## GeO2 (germanium(IV) oxide), slab model of the (101) surface, around 7 angstroms thick, outermost oxygen swapped out for sulfur
DFT (PBE) results
electron affinity: 5.2 eV

## ZrO2 (zirconium(IV) oxide) [P42/nmc], (101) facet, 8.8 Å slab
r2SCAN meta-GGA results
electron affinity: 2.9 eV
observed: ZrO2 (phase not stated): electron affinity = 2.07 eV